r²SCAN+rVV10 predicts that AgHg2InSe4 (Cm) has a shear modulus of elasticity of 12 GPa and an elastic modulus of 33 GPa.
r²SCAN+rVV10 predicts that a (0001)-oriented surface of BaSb2B2O7 (#155) (remark: may be polar) has a γ_surf of 1.7 J m⁻².
HSE06 predicts that ordered InSe0.75S0.25 (#186) has a calculated band-gap energy of 1.3 eV.
HSE06 gives Sc15Ta16O60(AsO4) (#5) a calculated band-gap energy of 4.3 eV.
r²SCAN predicts that MoZn5 (#65) has an average formation energy E_f for a vacancy set of 0.87 eV.
r²SCAN predicts that MgAl2Si2 (#164) has a formation energy per atom of 0.0 eV atom⁻¹.
r²SCAN gives ScHf5Si4 (#83) a bulk elastic modulus of 141 GPa.
r²SCAN predicts that a (0 0 1)-oriented surface of Sr3AlSb3 (#64) has a γ_surf of 0.4 J m⁻².
G0W0 with the Bethe-Salpeter equation (from r²SCAN) gives Y2O2(O2) (#12) a lowest direct exciton energy (G0W0+BSE) of 4.81 eV and a calculated binding energy of the exciton associated with the optical gap of 1.91 eV.
In experiments on BeSO4 (I-4), the density is 2.443 g/cm³ (tetragonal, 298 K). r²SCAN predicts that BeSO4 (#82) has a D_calc of 2.50 g/cc, a formation energy ΔEcp relative to the most competing phases of -185 meV/atom and a cohesive energy of the solid of 5.00 eV atom⁻¹.
r²SCAN predicts that the (001) surface of HfPd2 (I4/mmm) has a γ_surf of 1.7 J m⁻².
r²SCAN predicts that a (1 0 0)-oriented surface of rock-salt TaC (slab: large) has a ΔE_H* (r2SCAN) of -0.03 eV, an OH adsorption energy using the regularized-restored SCAN (r²SCAN) functional of -1.034 eV and a difference in adsorption energy (H minus OH) at the r2SCAN level of 1.01 eV.
RPA, on RPBE's structures predicts that a (0001)-oriented surface of 211 MAX phase Zr2AlC has an adsorption energy of CO in the random phase approximation of -2.49 eV.
PBEsol gives ZrPd6Au (P4/mmm) a bulk elastic modulus of 195 GPa.
r²SCAN predicts that a (01-12)-oriented surface of Ba3Sc4O9 (#148) has a valence band maximum below the vacuum level of 4.3 eV.
r²SCAN gives a (1 1 1)-oriented surface of Pd5B2 (#15) a γ_surf of 1.7 J m⁻².